{"formula": "CuBC4N4", "sg": "P-43m", "case": "-0.8% biaxial strain in the (001) plane", "xc": "r2SCAN", "energy relative to the unstrained cell [meV/atom]": 0.152, "mean in-plane stress, positive in tension [GPa]": -0.194}
{"formula": "orthorhombic Ga3AlSb4", "sg": "Amm2", "case": "+2.4% axial strain along [001] at fixed cross-section", "xc": "SOGGA", "energy relative to the unstrained cell [meV/atom]": 3.948, "uniaxial stress, positive in tension [GPa]": 1.939}
{"formula": "BaZnBO3F", "sg": "P-6", "case": "+1% biaxial strain in the (11-20) plane", "xc": "r2SCAN", "energy relative to the unstrained cell [meV/atom]": 1.171, "mean in-plane stress, positive in tension [GPa]": 1.343}
{"formula": "wurtzite gallium mononitride", "sg": "P63mc", "case": "under uniaxial strain of -2.4% in the [1-100] direction", "xc": "r2SCAN", "energy relative to the unstrained cell [meV/atom]": 6.307, "uniaxial stress, positive in tension [GPa]": -7.284}
{"formula": "double perovskite NaLa2TaO6", "case": "+2.25% shear deformation between [010] and [100]", "xc": "CHGNet 0.3.0 (machine-learned potential)", "energy relative to the unstrained cell [meV/atom]": 0.838, "shear stress [GPa]": 0.828}
{"formula": "trigonal MgCd3S3Se", "sg": "P3m1", "case": "+2.4% biaxial strain parallel to (0001), zero out-of-plane strain", "xc": "PET-MAD-S 1.6 (machine-learned potential)", "energy relative to the unstrained cell [meV/atom]": 11.29, "mean in-plane stress, positive in tension [GPa]": 2.825}
{"formula": "monoclinic Sn2SiGe5", "sg": "Cm", "case": "biaxial ε∥ = +2%, (001) plane", "xc": "PBEsol", "energy relative to the unstrained cell [meV/atom]": 6.955, "mean in-plane stress, positive in tension [GPa]": 2.205}
{"formula": "tetragonal ZrNbN2", "sg": "P4/mmm", "case": "+1.12% shear deformation between [110] and [001]", "xc": "SevenNet-0 (machine-learned potential)", "energy relative to the unstrained cell [meV/atom]": 0.155, "shear stress [GPa]": 0.379}
{"formula": "trigonal In2GaTe2Se", "sg": "P-3m1", "case": "biaxial ε∥ = +1.5%, (11-20) plane", "xc": "HSE06", "energy relative to the unstrained cell [meV/atom]": 2.566, "mean in-plane stress, positive in tension [GPa]": 1.084}
{"formula": "rutile SnO2", "sg": "P42/mnm", "case": "+2.4% shear strain between [001] and [110]", "xc": "PET-MAD-S 1.6+D3(BJ) (machine-learned potential)", "energy relative to the unstrained cell [meV/atom]": 2.050, "shear stress [GPa]": 2.334}
{"formula": "Ge2As2Te5", "sg": "P-3m1", "case": "-2.25% uniaxial strain along [11-20]", "xc": "r2SCAN+rVV10", "energy relative to the unstrained cell [meV/atom]": 3.625, "uniaxial stress, positive in tension [GPa]": -1.896}
{"formula": "zinc-blende indium monophosphide", "sg": "F-43m", "case": "+2.4% shear deformation between [110] and [001]", "xc": "r2SCAN+SOC", "energy relative to the unstrained cell [meV/atom]": 2.125, "shear stress [GPa]": 1.102}